formula, method, remark, reaction enthalpy at 298 K [eV]
reaction Ru(PF3)5(g) + 5/3 O3(g) → Ru(s) + 5 POF3(g), ωB97M(2) with measured sublimation enthalpies, the same calculation in ωB97M-V missed its lab check, -15.04